Computed values

With DFT (PBEsol), we obtain for ScTaO4 (space group Cmc21, No. 36) an E_form of -3.16 eV per atom.
Calculations on TaAl3 (space group P4/mmm, No. 123) with DFT (PBEsol) yield an E_form of -0.10 eV per atom. In the lab, TaAl3 (I4/mmm) shows a formation enthalpy of -26.1 kcal/mol (298 K).
Calculations on Cu2Fe2AsSb (space group P4mm, No. 99) with DFT (PBEsol) (remark: doubtful: it includes the strain energy of another functional's geometry) yield an E_form of 0.00 eV per atom.
With MACE-MPA-0+D3(BJ) (machine-learned potential), we obtain for Cd4Pb2SeS5 (space group P3m1, No. 156) an E_form of -0.55 eV per atom.
Calculations on Pb3ZrHf2O9 (space group P-3m1, No. 164) with DFT (PBE) yield an E_form of -2.53 eV per atom.
Calculations on Ta3WVC5 (space group R3m, No. 160) with PET-OMat-S (machine-learned potential) yield an E_form of -0.42 eV per atom.
Calculations on CoNiCu (space group Fmm2) with optB88-vdW (remark: doubtful: it includes the strain energy of another functional's geometry) yield an E_form of 0.13 eV per atom.
Calculations on akimotoite (MgSiO3) (space group R-3, No. 148) with DFT-LDA yield an E_form of -3.16 eV per atom. Experiment gives it a formation enthalpy of -1486.6 kJ/mol (ilmenite, 298.15 K).
With r2SCAN+D3(BJ), we obtain for Sr2ScTaO6 (space group C2/c, No. 15) an E_form of -3.55 eV per atom.
Calculations on K3SbS3 (space group R3c) with DFT (PBEsol) yield an E_form of -0.97 eV per atom.
With DFT (PBEsol), we obtain for Cu3O2Se (space group P-6m2, No. 187) an E_form of -0.21 eV per atom.
Calculations on Co2GeSi (space group P21) with MACE-MPA-0 (machine-learned potential) yield an E_form of -0.39 eV per atom.
With DFT (PBEsol), we obtain for RuIrGeSi (space group P4mm, No. 99) (remark: doubtful: it includes the strain energy of another functional's geometry) an E_form of -0.35 eV per atom.
With r2SCAN meta-GGA, we obtain for TaRu3 (space group Pm-3m, No. 221) an E_form of -0.20 eV per atom.
With MACE-MPA-0 (machine-learned potential), we obtain for ordered Sc0.6In0.4N (space group C2/m, No. 12) an E_form of -1.05 eV per atom.
With DFT (PBEsol), we obtain for SrAg4PSb (space group R3m, No. 160) an E_form of -0.29 eV per atom.
With TPSS, we obtain for Li3SbO4 (space group Pmn21) (remark: doubtful: it includes the strain energy of another functional's geometry) an E_form of -1.85 eV per atom.
Calculations on SrVB3O7 (space group Cmme) with PBE+U yield an E_form of -2.97 eV per atom.
Calculations on CaCdGe (space group P-62m, No. 189) with DFT (PBEsol) yield an E_form of -0.54 eV per atom.
With rSCAN, we obtain for Te2TiO6 (space group P21/c, No. 14) (remark: doubtful: it includes the strain energy of another functional's geometry) an E_form of -1.86 eV per atom.
With r2SCAN+rVV10, we obtain for MnFePd3Ni3 (space group Pmmm) (remark: doubtful: it includes the strain energy of another functional's geometry) an E_form of -0.21 eV per atom.
Calculations on ScInAl2As4 (space group P4/mmm) with r2SCAN meta-GGA yield an E_form of -0.49 eV per atom.
With PBE+D3(BJ), we obtain for MoReS2Te2 (space group P3m1, No. 156) an E_form of -0.33 eV per atom.
With PET-OMAD-S (machine-learned potential), we obtain for BaCaAu2Si2 (space group Pmm2, No. 25) an E_form of -0.62 eV per atom.